When LaPt2GeSi (P4/nmm) is calculated with WC (remark: doubtful: it includes the strain energy of another functional's geometry), the E_form is -1.06 eV atom⁻¹.
We ran MACE-MPA-0 (machine-learned potential) on Pt4AlGa7 (P-43m) and found that its E_form is -0.64 eV atom⁻¹.
When Zn6Te5Se (P-4m2) is calculated with PET-OMAD-S (machine-learned potential), the E_form is -0.44 eV atom⁻¹.
We ran PBE on a freestanding sheet of HfSSe (P3m1) (1 monolayer) (remark: doubtful: it includes the strain energy of another functional's geometry) and found that its E_form is -1.48 eV atom⁻¹.
When Sr2HfZrO6 (P4/mbm) is calculated with PBEsol, the E_form is -3.46 eV atom⁻¹.
When Ti2Ni2SnSi (Pmn21) is calculated with PBEsol, the E_form is -0.63 eV atom⁻¹.
We ran PBEsol on LiCu2VS4 (P-42m) and found that its E_form is -0.78 eV atom⁻¹.
When MoSeTe (P63mc) is calculated with LDA, the E_form is -0.42 eV atom⁻¹.